First-principles data

r2SCAN + Landauer transport gives the Ir/Ru/Ir via interface, fcc Ir(111) on both sides, with 7 atomic planes of hcp Ru(0001) (listed from the bottom up, strained by up to 0.4%, close-packed rows parallel, the two leads twinned) (remark: this method missed its lab check on sharp joins of pure metals; an idealized interface) a specific resistance (resistance × area) of 0.483 fΩ m², an average probability of electron reflection of 47.6 % and a G/A (Landauer) of 0.9838 ×10¹⁵ S/m².
LAK + Landauer transport gives the Al-terminated θ-CuAl2(110) / 7 atomic planes of Ti-terminated rock-salt TiN(111) / Al-terminated θ-CuAl2(110) junction (bottom-up layer order, 7:19:7 surface meshes in the common cell, largest strain 1.8%, in-plane misorientation of close-packed rows 10° between layers 1 and 2 and 10° between layers 2 and 3) (remark: the same calculation in r2SCAN missed its lab check on sharp joins of pure metals; an idealized interface; a lead's crystal is distorted beside the interface; may not be converged) a specific resistance (resistance × area) of 4.43 fΩ m² and a G/A (Landauer) of 0.1801 ×10¹⁵ S/m².
LAK + Landauer transport predicts that the Σ19 (32-50) twin boundary in WC-type TaN (remark: the same calculation in r2SCAN missed its lab check on pure metals' clean boundaries; a lower structure may exist; sensitive to the cell, as the crystal has few channels) has a specific resistance (resistance × area) of 2030 fΩ m², an average probability of electron reflection of 98.3 % and a G/A (Landauer) of 0.0004834 ×10¹⁵ S/m².